Calculated properties

[r2SCAN] MoRuP [Pnma]: magnetic moment = 0.0 μB per atom
[r2SCAN] LiB2O2N [I-4m2]: magnetic moment = 0.0 μB per atom